Computed values

InGaAsSb (Pmm2), on the lattice of InAlAsSb; GGA-PBE; nearest-neighbor distance averaged over all atoms 2.621 Å; average Ga-site bond length (4 nearest neighbors) 2.619 Å
AlFeP2S6, free-standing 2D crystal; RPBE+U; net spin moment 0.30 μ_B/atom
Sr2Mn2ZnBi3 (I4mm); SevenNet-0 (machine-learned potential); lowest ω_opt(Γ) (< 0 if imaginary) 29.54 cm⁻¹
Cs2RbAsBr6 (Fm-3m), under biaxial strain of +0.5% in the (001) plane; GGA-PBEsol; hole effective mass (harmonic mean over directions) 1.012 m₀; E_strained − E_unstrained 0.184 meV per atom; average in-plane normal stress (+ tensile, − compressive) 0.197 GPa
Pb2ZrTiO6 (lead zirconate titanate 50/50) (P4/mmm); revPBE; theoretical band gap 1.63 eV
Co2Rh (I4/mcm), on the lattice of Co2Cu; GGA-PBEsol; nearest-neighbor distance averaged over all atoms 2.167 Å; average Rh-site bond length (10 nearest neighbors) 2.378 Å
GeSi2 (Imma), under an applied pressure of 6 GPa; r²SCAN; hole effective mass (harmonic mean over directions) 0.199 m₀
cubic aluminium antimonide; SCAN; theoretical lowest direct band-gap energy E_dir 1.835 eV; vs observed: smallest direct gap 2.39 eV (zincblende, at zone centre, extrapolated to 0 K)
OsRu3As8 (C2/m); PET-OMat-S (machine-learned potential) (remark: without LO-TO splitting); top zone-centre optical mode 300 cm⁻¹
Cd2AsCl (R3m); GGA-PBE; lowest ω_opt(Γ) (< 0 if imaginary) 22.25 cm⁻¹
TiTaRu2 (Fm-3m); AM05+SOC; average v_F 3.265 10⁵ m/s
HfGeSi2O8 (I-4m2); GGA-PBEsol; unit-cell parameter a 6.360 Å; lattice parameter c 5.994 Å; crystallographic density D_x 5.963 g cm⁻³; nearest-neighbor distance averaged over all atoms 1.699 Å; shortest O–neighbor distance in the first coordination shell 1.621 Å; largest O–ligand distance in the first coordination shell 1.651 Å
Co2CrSi (Fm-3m); r²SCAN; average volume per atom 10.9 A^3/atom
CuAl3 (Pm-3m); GGA-PBE; N(E) within ~0.2 eV of E_F 0.350 states/eV per atom; average v_F 12.43 10⁵ m/s
WVCN (Pm), in the unit cell of WNbCN; r²SCAN; nearest-neighbor distance averaged over all atoms 2.034 Å; first-shell ⟨d⟩ at the V site 2.156 Å
cubic perovskite lead(II) titanate; HSE; theoretical band gap 2.72 eV
AgBS2 (I-42d); GGA-PBE; ΔE_f -0.24 eV per atom
ReVS2Se2 (P3m1), under an applied pressure of 1.5 GPa; LDA (VWN); N(E) within ~0.2 eV of E_F 0.839 states/eV per atom
KLaTi2O6 (Amm2), -1% biaxial strain in the (001) plane; PET-MAD-S 1.6 (machine-learned potential); average volume per atom 11.8 A^3/atom
beta-trigermanium tetranitride (P63/m), initial structure: P63; SevenNet-l3i5+D3(BJ) (machine-learned potential); relative energy vs. the P63/m polymorph 0.00 meV per atom
Li2TaVO6 (R3), in the unit cell of Li2TaNbO6; MACE-MPA-0 (machine-learned potential); lowest ω_opt(Γ) (< 0 if imaginary) 131.0 cm⁻¹
MnGeO3 (R3c), -3.6% biaxial strain in the (0001) plane; DFT-LDA; net spin moment 0.00 μ_B/atom
Ru4GeSi3 (R3), under biaxial strain of +1.2% in the (11-20) plane; PET-MAD-S 1.6+D3(BJ) (machine-learned potential) (remark: without LO-TO splitting); top zone-centre optical mode 408 cm⁻¹
WMo3S6Se2 (Cm), at 3 GPa; TASK (remark: doubtful); electron band mass 0.56 m₀